First-principles data

Mg6Ni5 (Immm, no. 71) by r²SCAN -> R(450 nm) 44 %, R(550 nm) 49 %, R(633 nm) 63 %, R(650 nm) 65 %
LuNiAl (P-62m, no. 189) by r²SCAN -> R(450 nm) 54 %, R(550 nm) 53 %, R(633 nm) 49 %, R(650 nm) 48 %
SrAgSb2 (Pnma, no. 62) by r2SCAN+rVV10 -> R(450 nm) 30 %, R(550 nm) 44 %, R(633 nm) 39 %, R(650 nm) 39 %
Ni6GeB2 (Immm, no. 71) by r²SCAN -> R(450 nm) 51 %, R(550 nm) 58 %, R(633 nm) 60 %, R(650 nm) 60 %